{"formula": "clean (0001)-oriented α-Al2O3 surface", "case": "surface Al atom (bonded to 3 O and H; 0.4 Å above the adsorbate-free surface's top heavy atom) beside intact adsorbed SiHCl3, adsorbate coverage of 0.73 per nm²", "xc": "PBEsol ΔSCF on r²SCAN+rVV10 geometries", "remark": "its lab check passed, but had no case like this; at best metastable, as a reacted form is lower; a bond of the surface opens", "core-level Al 2p3/2 binding-energy shift (relative to the substrate's own line) [eV]": 0.39}